DFT results

Formula  Space group  Case  experiment  Method  Remark  Result
cadmium pyrovanadate  Fd-3m  -  -  PBEsol  doubtful  direction-averaged hole mass m_h (harmonic mean) 0.890 mₑ
GaIn2  P-3m1  -  -  r2SCAN  -  electronic density of states near the Fermi level (within about 0.2 eV) 0.363 states/eV per atom; average Fermi velocity 13.91 10⁵ m/s
LaYAl2O6  I-42m  +3% biaxial strain in the (100) plane  -  r²SCAN+D3(BJ)  -  volume per atom 11 A^3/atom
Y2Cr17C3  R-3m  -  -  PBE  -  magnetic moment 0.0 μ_B/atom
CsVI3  P63/mmc  no spin  -  rSCAN  doubtful: it includes the strain energy of another functional's geometry  energy relative to the ferromagnetically initialized configuration 2119 meV per V atom
LuCuSSe  I41md  -  -  PET-MAD-S 1.6 (machine-learned potential)  -  lowest zone-centre optic mode frequency (negative when imaginary) -107.6 cm⁻¹
RbNaO  P4/nmm  pressure: 3 GPa  -  HSE06@PBE  -  calculated direct gap E_g,dir 2.857 eV
osbornite (titanium nitride)  -  -2% uniaxial deformation along [001]  unstrained TiN (cubic, Fm-3m): density = 5.4 g/cm³ (293 K)  PBEsol  -  ρ_calc 5.599 g cm⁻³; average nearest-neighbor distance ⟨d_NN⟩ 2.061 Å; d_min(Ti–first shell) 2.061 Å; distance from titanium to the furthest atom in its first coordination sphere 2.110 Å; mean transverse normal strain 0.325 %
CrNbS2Se2  P2/m  +2.4% uniaxial deformation along [010]  -  rev-vdW-DF2  -  length of lattice vector a 5.784 Å; b 3.480 Å; cell parameter along the c axis 5.902 Å; ρ_calc 5.131 g cm⁻³; average nearest-neighbor distance ⟨d_NN⟩ 2.437 Å; d_min(Se–first shell) 2.509 Å
Ru7Si4  P-6m2  -  -  MACE-MPA-0 (machine-learned potential)  without LO-TO splitting  ω_max(Γ) 409 cm⁻¹
AlP2N3  P3m1  on the lattice of AlB2N3  -  PBE+D3(BJ)  -  calculated E_gap 0.0 eV
ScRuNi2O6  R3  -  -  PBE  not the ground state  electronic density of states near the Fermi level (within about 0.2 eV) 0.753 states/eV per atom; spin polarisation in the vicinity of the Fermi level -3.76 %; largest atomic spin magnetic moment 1.310 Bohr magnetons
ordered K0.5Rb1.5NiO2  Amm2  biaxially strained by +2.4% in the (001) plane, cell otherwise fixed  -  WC  doubtful: it includes the strain energy of another functional's geometry  strain energy E_s 17.76 meV atom⁻¹
ordered Cd0.5Mg0.5SnO3  R3  -  -  PBE  -  electron effective mass m* 0.22 mₑ
BaSr2Zr3O9  P-3m1  -  -  rigid-ion Morse (force field)  without LO-TO splitting  ω_max(Γ) 947 cm⁻¹
ordered PdGe0.5Si0.5  P21  ε_biax = +2.4% in the (001) plane  -  PET-OMat-S (machine-learned potential)  -  strain energy E_s 5.112 meV atom⁻¹; direction-averaged in-plane stress σ_ip (positive for tension) 2.299 GPa
TaWO4  P-421m  +1.5% uniaxial deformation along [100]  -  r2SCAN  -  volume per atom 12 A^3/atom
Al3PAs2  I-4m2  -  -  r²SCAN+rVV10  -  elastic stiffness coefficient c33 124.5 GPa; elastic stiffness coefficient c44 60.68 GPa; Poisson's ratio from the Hill-averaged bulk and shear moduli 0.262; theoretical Vickers hardness (H_v, empirical model) 7.065 GPa; longitudinal wave velocity of the polycrystalline aggregate 6.627 km s⁻¹; isotropic aggregate V_S 3.762 km s⁻¹
Heusler TiNi2Ga  Fm-3m  -  -  PBEsol  -  electronic density of states near the Fermi level (within about 0.2 eV) 0.830 states/eV per atom; average Fermi velocity 2.867 10⁵ m/s
ordered TaGe0.5Si1.5  Amm2  -  -  LAK  -  electronic density of states near the Fermi level (within about 0.2 eV) 0.255 states/eV per atom
HfZr3O8  P-4m2  +2.25% biaxial strain in the (100) plane, other dimensions held  -  PBE0@PBE  -  calculated E_gap 6.8 eV
cadmium antimonide  P4/mmm  using the InSb cell parameters  -  r2SCAN  doubtful  average Fermi velocity 9.992 10⁵ m/s
La3ScO6  Pm  using the La3YO6 cell parameters  -  PBE  -  calculated E_gap 3.6 eV
sulvanite copper niobium sulfide  P-43m  -  -  LDA  -  calculated direct gap E_g,dir 2.101 eV